Calculated properties

β-Si3N4(0001) with 6.0 NH2/nm² and 6.0 NH/nm², band of the N-H stretch of hydrogen-bonded NH bonded to two Si (one mode per cell) at the reacting site after the step N-H* + SiH3(NiPr2) → N-SiH3* + HNiPr2, 1.5 nm² cell | r2SCAN+rVV10 (remark: such values missed their lab check in r2SCAN+rVV10; the product may have lower forms; rough for a hydrogen-bonded group) | band position with Morse anharmonic correction 3223 cm^-1